DFT results

* B-Ta2O5 (space group C2/c): HSE06+BSE energy of the first bright exciton 4.411 eV, n_BSE(589 nm) 2.408 [observed: Ta2O5 (phase not stated): refractive index = 2.28 (at 400 nm)]
* monoclinic CaClI (space group C2/m, monoclinic), ε_[001] = +3%, uniaxial: G0W0+BSE (remark: doubtful: the step to a band edge, which was taken from another method's bands, may not hold here) energy of the first bright exciton 5.583 eV